Computed values

[optB88-vdW] monoclinic Ga2Li2S2TeSe (C2) (remark: doubtful: it includes the strain energy of another functional's geometry): ΔE_mix vs. I212121 LiGaSTe and I212121 LiGaSSe = 3.023 meV/atom